hcp Ag, indium substitutional (In_Ag), 4.17% In by DFT (PBE) -> density of states within about 0.4 eV of the Fermi level 0.297 states/eV per atom
epsilon-FeSi (P213), neutral iron vacancy (V_Fe), 32-atom cell by DFT (PBEsol) -> mean outward shift of the defect site's first shell of neighbours -0.037 Å, largest shift of a host atom 0.190 Å
PtPdGeSi (Pmn21), (100) surface, 3.6 Å film by DFT (PBEsol) -> work function 4.81 eV
monoclinic Ga7AlSrBa (Cm) by DFT (r2SCAN) (remark: doubtful: it includes the strain energy of another functional's geometry) -> formation energy -0.47 eV per atom
orthorhombic HfSiZrTiO8 (Pmm2) by vdW-DF-cx -> hole mass (harmonic mean over directions) 2.101 m_e
monoclinic GaAl2In2As5 (C2) by DFT (PBEsol) -> volume 24.8 Å³ per atom
BaPtZnGa (R3m), neutral Ga vacancy, 32-atom cell by DFT (PBEsol) -> mean outward shift of the defect site's first shell of neighbours -0.072 Å, largest shift of a host atom 0.239 Å
tetragonal Ti4CN3 (P4/mmm), neutral carbon vacancy (V_C), 32-atom cell by DFT (PBE) -> mean outward shift of the defect site's first shell of neighbours 0.085 Å, largest shift of a host atom 0.127 Å